crystal, space group, system, theory, remark, result, expt.
Al8Mn4La, I4/mmm, -, PBEsol, not the ground state, lattice constant a 8.838 Å; lattice constant c 5.133 Å, "a = 9.02, c = 5.16 Å (ThMn12 type)"
CrNbN, P4/nmm, "vanadium atom occupying a niobium lattice site, 25% V doping", r2SCAN, -, lattice constant a 2.975 Å; lattice constant c 7.293 Å; mean distance from the doped site to its 5 nearest neighbours 2.155 Å; change in volume per atom -3.064 %, -
GaRh2V, I4/mmm, -, r2SCAN, -, lattice constant a 3.972 Å; lattice constant c 6.887 Å, -
CoLa4Mg, F-43m, "Fe_Co defect, substitution level 1/4", r2SCAN, -, lattice constant a 14.16 Å; mean distance from the doped site to its 6 nearest neighbours 2.876 Å; change in volume per atom -0.393 %, -
skippenite (Bi2Se2Te), R-3m, -, r²SCAN+rVV10, -, lattice constant a 4.235 Å; lattice constant c 29.97 Å, "a = 4.183, c = 29.12 Å (skippenite)"
layered perovskite SRO214, -, "As_O defect (next to 1 Ru), substitution level 1/20", r2SCAN, -, lattice constant a 3.878 Å; lattice constant c 13.14 Å; mean distance from the doped site to its nearest neighbour 2.337 Å; change in volume per atom 4.125 %, -
Y3C, Immm, "Zr_Y defect (site 1 of 2), substitution level 1/27", r2SCAN, -, lattice constant a 3.611 Å; lattice constant b 4.968 Å; lattice constant c 11.41 Å; mean distance from the doped site to its 2 nearest neighbours 2.294 Å; change in volume per atom -1.068 %, -
ordered Zr0.25Ti0.75Ge0.75Si1.25, P2, -, r2SCAN, -, lattice constant a 4.940 Å; lattice constant b 8.519 Å; lattice constant c 5.020 Å, -
ZnTiF6, Fm-3m, -, r2SCAN, -, lattice constant a 7.767 Å, -
AlPtRuTi, P4mm, -, r2SCAN, -, lattice constant a 3.141 Å; lattice constant c 5.855 Å; density 10.67 g/cm³; mean distance to the nearest neighbour 2.639 Å; shortest distance between two atoms 2.626 Å, -
ZnAl2Te4 (zinc aluminum telluride), P-42m, "In_Al defect, substitution level 1/8", r2SCAN, -, lattice constant a 5.979 Å; lattice constant c 6.113 Å; mean distance from the doped site to its 4 nearest neighbours 2.808 Å; change in volume per atom 1.355 %, -
Rh8Nb, I4/mmm, -, r2SCAN, -, lattice constant a 8.139 Å; lattice constant c 3.830 Å; density 11.99 g/cm³; mean distance to the nearest neighbour 2.696 Å; shortest distance between two atoms 2.682 Å, -
CoSmSi3, Fmm2, -, PBEsol, -, lattice constant a 5.710 Å; lattice constant b 5.719 Å; lattice constant c 9.537 Å, -
Mo2W3TaN6, P3m1, -, PBEsol, -, lattice constant a 2.940 Å; lattice constant c 18.82 Å, -
Al2TaNbO8, Cm, "Si substituting for Al (site 1 of 2), 1 in 8", r2SCAN, -, lattice constant a 12.10 Å; lattice constant b 3.764 Å; lattice constant c 6.464 Å; mean distance from the doped site to its 6 nearest neighbours 1.811 Å; change in volume per atom -0.709 %, -
AlAu8Pd2, C2/m, -, r2SCAN, -, lattice constant a 14.47 Å; lattice constant b 4.126 Å; lattice constant c 6.418 Å; density 16.41 g/cm³; mean distance to the nearest neighbour 2.804 Å; β of the conventional cell 106.5 °, -
Pd2Co3Fe5, P4/mmm, -, PBEsol, -, lattice constant a 2.731 Å; lattice constant c 15.96 Å; density 9.330 g/cm³; mean distance to the nearest neighbour 2.482 Å; shortest distance between two atoms 2.396 Å, -
defect chalcopyrite zinc selenogallate, -, -, r2SCAN, -, lattice constant a 5.567 Å; lattice constant c 10.94 Å, "a = 5.496, c = 10.99 Å (defect chalcopyrite, 298 K, structure uncertain)"
Al4Cu2Ir2Ru, C2, "Mn_Ru defect, substitution level 1/4", r2SCAN, -, lattice constant a 5.690 Å; lattice constant b 5.692 Å; lattice constant c 9.153 Å; mean distance from the doped site to its 8 nearest neighbours 2.453 Å; change in volume per atom -0.624 %, -
AlAuTi, I4mm, -, r2SCAN, -, lattice constant a 2.941 Å; lattice constant c 11.21 Å; density 9.309 g/cm³; mean distance to the nearest neighbour 2.747 Å; shortest distance between two atoms 2.736 Å, -
rhombohedral perovskite CuLaO3, -, "Al_Cu defect, substitution level 1/8", r2SCAN, -, lattice constant a 5.475 Å; lattice constant c 13.19 Å; mean distance from the doped site to its 6 nearest neighbours 1.907 Å; change in volume per atom -0.398 %, -
VTi2Si6, C222, -, r2SCAN, -, lattice constant a 4.636 Å; lattice constant b 8.078 Å; lattice constant c 6.468 Å; density 4.321 g/cm³; mean distance to the nearest neighbour 2.518 Å; shortest distance between two atoms 2.507 Å, -
MoTaN, P4/nmm, "Cr_Mo defect, substitution level 1/8", PBEsol, -, lattice constant a 3.056 Å; lattice constant c 7.697 Å; mean distance from the doped site to its nearest neighbour 2.067 Å; change in volume per atom -1.267 %, -
AlSr, R-3m, -, r2SCAN, -, lattice constant a 4.505 Å; lattice constant c 25.39 Å; density 2.559 g/cm³; mean distance to the nearest neighbour 3.026 Å; shortest distance between two atoms 2.601 Å, AlSr (phase not stated): density = 2.782 g/cm³ (X-ray density)